Calculated properties

DD-PBE0 on HSE06 geometries gives the H_i-Va_Si complex in 4H-SiC (4H polytype, charge -1, spin 1, on the hexagonal site of Si, about C3v symmetry, nucleus: Si with 4 C at 1.83 to 1.90 Å, 1.83 Å from the atom with the most spin, mean of 3 alike) (remark: the isotropic part lacks core polarization) an isotropic hyperfine interaction with the ²⁹Si nucleus of 11.4 MHz and a ²⁹Si dipolar hyperfine coupling T (A∥ = a_iso + 2T) of 0.07 MHz.
DD-PBE0 on HSE06 geometries gives a Fe_Si center in alpha-quartz SiO2 (P3221) (charge 0, spin 2, about C2 symmetry, nucleus: Si with 4 O at 1.60 to 1.62 Å, 3.2 Å from the atom with the most spin, mean of 2 alike) (remark: the isotropic part lacks core polarization) an isotropic hyperfine interaction with the ²⁹Si nucleus of -7.89 MHz and a ²⁹Si dipolar hyperfine coupling T (A∥ = a_iso + 2T) of -0.92 MHz.
DD-PBE0 on HSE06 geometries gives a P_Si center in β-Si3N4 (charge -2, spin 1/2, about C1 symmetry, nucleus: Si with 4 N at 1.73 to 1.74 Å, 5.55 Å from the atom with the most spin) (remark: this charge is never the stable one; the isotropic part lacks core polarization) an isotropic hyperfine interaction with the ²⁹Si nucleus of -5.46 MHz and a ²⁹Si dipolar hyperfine coupling T (A∥ = a_iso + 2T) of -0.20 MHz.
DD-PBE0 on HSE06 geometries gives the Co_i-C_Si complex in Si (charge 0, spin 1/2, about C2v symmetry, nucleus: Si with 4 Si at 2.35 to 2.40 Å and 1 Co at 2.50 Å, 2.5 Å from the atom with the most spin) (remark: the isotropic part lacks core polarization) an isotropic hyperfine interaction with the ²⁹Si nucleus of -1.65 MHz and a ²⁹Si dipolar hyperfine coupling T (A∥ = a_iso + 2T) of 1.08 MHz.
DD-PBE0 on HSE06 geometries predicts that the Va_Si-Va_N complex in Si2N2O (Cmc21) (charge +1, spin 1, about C1 symmetry, nucleus: Si with 2 O at 1.63 to 1.64 Å and 2 N at 1.72 to 1.93 Å, part of the defect, 3.31 Å from the atom with the most spin) (remark: the isotropic part lacks core polarization) has an isotropic hyperfine interaction with the ²⁹Si nucleus of -7.88 MHz and a ²⁹Si dipolar hyperfine coupling T (A∥ = a_iso + 2T) of -1.58 MHz.
r2SCAN on HSE06 geometries gives the H_i-Va_Si complex in zincblende Si0.5Ge0.5 (an ordered alloy, charge 0, spin 1/2, about Cs symmetry, nucleus: Si with 4 Ge at 2.39 to 2.42 Å, 5.96 Å from the atom with the most spin, mean of 2 alike) (remark: the isotropic part lacks core polarization) an isotropic hyperfine interaction with the ²⁹Si nucleus of -19.6 MHz and a ²⁹Si dipolar hyperfine coupling T (A∥ = a_iso + 2T) of -3.81 MHz.